trigonal Mo3Nb2HfN6 (P312), tantalum incorporated on the niobium sublattice (site 2 of 2), 1-in-6 replacement | optB88-vdW (remark: doubtful: it includes the strain energy of another functional's geometry) | substitution energy: -0.06 eV
rhombohedral Sn3WS4Se4 (R3m), phosphorus incorporated on the sulfur sublattice (next to 3 Sn), 1-in-8 replacement | DFT (PBEsol) | substitution energy: 1.44 eV